Simulation summary

The reaction MoO2Cl2 → MoO2Cl* + Cl* at a full inhibitor layer of hexafluoroacetylacetone (enol) (bound by Hhfac → C5HO2F6* + ½ H2; 2.8 per nm²) on clean (100)-oriented TiN surface (1.78 nm² supercell, gas pressure 10 Pa) was studied in transition-state theory on optB88-vdW//r²SCAN+rVV10 (remark: not checked against measurements; from a constrained structure, not a true saddle; its electronic state is in doubt; the top may be a constrained point on the way into the layer; with estimated vibrations), where its Arrhenius activation energy of the reaction from the adsorbed state at 400 °C equals 1.24 eV, its log10 k$_{fwd}$ (k$_{fwd}$ in s⁻¹, adsorbed reactant) at 400 °C equals 1.2, its log10 of the back-reaction rate constant in s⁻¹ at 400 °C equals 8.6 and its log10 of the forward rate per site in s⁻¹ at 400 °C, ignoring the reverse reaction equals -8.7. The reaction O-H* + MoCp2H2 → O-MoH2(C5H5)* + CpH (MoCp2H2 = bis(cyclopentadienyl)dihydridomolybdenum) on amorphous HfO$_2$ with 6.7×10¹⁴ OH/cm² (1.19 nm² surface unit cell) was studied in optB88-vdW//r²SCAN+rVV10 (remark: not checked against measurements; one patch of a glass that a learned potential made), where its reaction energy to the adsorbed products, relative to the separated reactants equals 0.00 eV, its reaction energy including product desorption, relative to the separated reactants equals 1.19 eV, its energy of the separated products relative to the separated reactants, with surface annealing equals 0.46 eV and its by-product desorption energy equals 1.19 eV. Within r²SCAN+rVV10, the reaction [C5H14NSi]* + Hf(MeCp)2Me2 → Me* + [C5H14NSi]Hf(MeCp)2Me* (Hf(MeCp)2Me2 = dimethylbis(methylcyclopentadienyl)hafnium) at a full inhibitor layer of (dimethylamino)trimethylsilane (bound by SiMe3(NMe2) → SiC5H14N* + ½ H2; 1.9 per nm²) on pristine Ru(0001) (1.57 nm² surface unit cell) (remark: not checked against measurements; from a constrained structure, not a true saddle; the top may be a constrained point on the way into the layer) is found to have an E$_{TS}$ relative to the separated reactants of 0.38 eV. Within r²SCAN+rVV10, the reaction Hf(NMe2)4 → Hf(NMe2)3* + NMe2* (Hf(NMe2)4 = tetrakis(dimethylamido)hafnium) at a full inhibitor layer of isopropanol (bound by iPrOH → C3H7O* + ½ H2; 3.4 per nm²), less one molecule per cell, on pristine Cu(111) (1.48 nm² surface unit cell) (remark: an unconfirmed saddle; the inhibitors move aside, over an unknown barrier) is found to have a d(Hf–N) of the reacting pair at the TS of 3.19 Å, a d(Hf–Cu) of the reacting pair at the TS of 3.19 Å and a d(N–Cu) of the reacting pair at the TS of 2.00 Å. Within transition-state theory on optB88-vdW//r²SCAN+rVV10, the reaction [C6H6N]* + MoO2Cl2 → Cl* + [C6H6N]MoO2Cl at a full inhibitor layer of aniline (bound by aniline → C6H6N* + ½ H2; 3.5 per nm²) on (2×1)-O/W(110) with 1/2 ML of O at 3-fold sites (1.70 nm² supercell, gas pressure 10 Pa) (remark: not checked against measurements; an unconfirmed saddle; with estimated vibrations) is found to have an Arrhenius activation energy of the reaction from the adsorbed state at 400 °C of 1.70 eV, a log10 k$_{fwd}$ (k$_{fwd}$ in s⁻¹, adsorbed reactant) at 400 °C of -0.9, a log10 of the back-reaction rate constant in s⁻¹ at 400 °C of 4.3 and a log10 γ (γ = reaction probability per collision) at 400 °C of -15.0. The reaction Ru(tmm)(CO)3 → Ru(tmm)(CO)2* + CO (Ru(tmm)(CO)3 = tricarbonyl(trimethylenemethane)ruthenium) on OH-terminated α-cristobalite SiO$_2$(101) (single silanols, 4.9 OH/nm²) (1.63 nm² surface unit cell) was studied in r²SCAN+rVV10 (remark: not checked against measurements), where its reaction energy to the adsorbed products, relative to the separated reactants equals 0.84 eV, its reaction energy including product desorption, relative to the separated reactants equals 0.94 eV and its by-product desorption energy equals 0.10 eV.